Computed values

YGaAl6N8 (space group P-42m, No. 111), neutral N monovacancy (next to 3 Al and 1 Y), 32-atom simulation cell, with respect to the elemental phases
functional: DFT-HSE06
remark: doubtful: it includes the strain energy of another functional's geometry
defect formation energy: 4.66 eV

Ba3V2O8 (space group R-3m), Lu substituting for V, 1 in 4
functional: DFT-PBEsol
net spin moment of the cell: 0.000 μB

TiCu3S4 (space group I-42m, No. 121), neutral Cu monovacancy (site 2 of 2), 32-atom simulation cell, with respect to the elemental phases
functional: DFT-r2SCAN
defect formation energy: 1.55 eV

SrCaSi(110) surface (space group F-43m, No. 216), 5.2 Å slab
functional: MS-PBEl
computed band gap: 0.58 eV

Lu2ScHfN4 (space group Cmmm, No. 65)
functional: DFT-r2SCAN
lattice constant a: 6.548 Å
lattice constant b: 9.239 Å
lattice constant c: 3.271 Å
density: 10.56 g/cm³
mean distance to the nearest neighbour: 2.290 Å
mean distance from Sc to its 6 nearest neighbours: 2.352 Å

Y3PtAl3Ge2(10-10) surface (space group P-62m, No. 189), 18.0 Å slab
functional: MACE-MPA-0 (machine-learned potential)
surface energy: 1.12 J/m²

K2NaScF6, (100) film, about 12 Å thick, with H for the outermost F
functional: DFT (LDA)
ionization potential: 5.15 eV

MgZrRhZn(110) surface (space group F-43m, No. 216), 6.8 Å slab
functional: r²SCAN-L
density of states within about 0.2 eV of the Fermi level: 0.795 states/eV per atom

Ba3Ru2NiO9 (space group P-3m1, No. 164), neutral Ni antisite on the Ru site, supercell of 30 atoms
functional: PBEsol+DMFT
remark: not the ground state
largest lasting moment of a d shell in the paramagnet: 2.081 μB
largest instantaneous moment of a d shell: 2.471 μB

Ti4C(10-11) surface (space group R-3m, No. 166), 10.3 Å slab
functional: r²SCAN+D3(BJ)-ATM
density of states within about 0.2 eV of the Fermi level: 0.969 states/eV per atom

SrMg3SnN4 (space group Cm)
functional: HSEsol
computed smallest direct gap: 2.000 eV

Pb4SSe3 (space group Cmmm), Te substituting for Se (site 1 of 2), 1 in 12
functional: RS-DDH
computed widest gap near the Fermi level: 0.548 eV
computed gap between filled and empty levels: 0.548 eV